First-principles data

With r²SCAN+rVV10, we obtain for zincblende manganese telluride an average phonon frequency of the Mn atoms of 155 cm⁻¹ and an average phonon frequency of the Te atoms of 100 cm⁻¹.

Calculations on Lu$_5$Y$_3$O$_{12}$ in I2$_1$2$_1$2$_1$, No. 24 with r2SCAN yield an average phonon frequency of the Lu atoms of 142 cm⁻¹, an average phonon frequency of the Y atoms of 200 cm⁻¹ and an average phonon frequency of the O atoms of 417 cm⁻¹.

In the lab, HgTe (F-43m) shows a Debye temperature of 147.5 K (calorimetric, limit T to 0 K). With r²SCAN+rVV10, we obtain for HgTe (mercury telluride) in F$\bar{4}$3m, No. 216 an average phonon frequency of 83 cm⁻¹, a Debye temperature Θ$_D$ based on the mean phonon frequency ⟨ω⟩ of 160 K, a maximum phonon gap of 16 cm⁻¹, a zero-point energy of 15.5 meV atom⁻¹ and a constant-volume specific heat (Cv, 298 K) of 0.149 J g⁻¹ K⁻¹.

Calculations on Cu$_2$ZnSnS$_4$ (CZTS) in I$\bar{4}$, No. 82 with r2SCAN yield an average phonon frequency of the Cu atoms of 113 cm⁻¹, an average phonon frequency of the Zn atoms of 145 cm⁻¹, an average phonon frequency of the Sn atoms of 141 cm⁻¹ and an average phonon frequency of the S atoms of 267 cm⁻¹.

With r2SCAN, we obtain for MgSeO$_4$ (magnesium selenate) in Cmcm, No. 63 an average phonon frequency of the Mg atoms of 297 cm⁻¹, an average phonon frequency of the Se atoms of 348 cm⁻¹ and an average phonon frequency of the O atoms of 475 cm⁻¹.

With r2SCAN, we obtain for Mg4IrPdSi2 in P-6m2 an average phonon frequency of the Mg atoms of 244 cm⁻¹, an average phonon frequency of the Ir atoms of 121 cm⁻¹, an average phonon frequency of the Pd atoms of 134 cm⁻¹ and an average phonon frequency of the Si atoms of 283 cm⁻¹.

Calculations on Ba2Co(SeO3)2Cl2 in Pnnm with r²SCAN+U yield an average phonon frequency of the Ba atoms of 90 cm⁻¹, an average phonon frequency of the Co atoms of 187 cm⁻¹, an average phonon frequency of the Se atoms of 254 cm⁻¹, an average phonon frequency of the Cl atoms of 146 cm⁻¹ and an average phonon frequency of the O atoms of 416 cm⁻¹.

Calculations on Ga2GeSe in I-42d with r2SCAN yield an average phonon frequency of the Ga atoms of 159 cm⁻¹, an average phonon frequency of the Ge atoms of 188 cm⁻¹ and an average phonon frequency of the Se atoms of 147 cm⁻¹.

Calculations on Ni(SCN)$_2$ (nickel thiocyanate) in C2/m, No. 12 with r²SCAN+rVV10 yield an average phonon frequency of the Ni atoms of 182 cm⁻¹, an average phonon frequency of the C atoms of 755 cm⁻¹, an average phonon frequency of the N atoms of 601 cm⁻¹ and an average phonon frequency of the S atoms of 272 cm⁻¹.

With r2SCAN, we obtain for La$_3$AlCrS$_7$ in P2$_1$, No. 4 an average phonon frequency of the La atoms of 104 cm⁻¹, an average phonon frequency of the Al atoms of 338 cm⁻¹, an average phonon frequency of the Cr atoms of 169 cm⁻¹ and an average phonon frequency of the S atoms of 226 cm⁻¹.

With r²SCAN+rVV10, we obtain for RbMg4Sb3 in P4/mmm an average phonon frequency of the Rb atoms of 52 cm⁻¹, an average phonon frequency of the Mg atoms of 211 cm⁻¹ and an average phonon frequency of the Sb atoms of 100 cm⁻¹.

Calculations on Ag$_2$Pt$_3$O$_8$ in C2/m, No. 12 with r2SCAN yield an average phonon frequency of the Ag atoms of 94 cm⁻¹, an average phonon frequency of the Pt atoms of 195 cm⁻¹ and an average phonon frequency of the O atoms of 466 cm⁻¹.